Simulation summary

r²SCAN run on Heusler FeCo2Ge in Fm-3m, Co-site Cd (CdCo), 1 of 16 replaced finished: lattice constant a = 5.763 Å, mean distance from the doped site to its 8 nearest neighbours = 2.605 Å, change in volume per atom = 3.145 %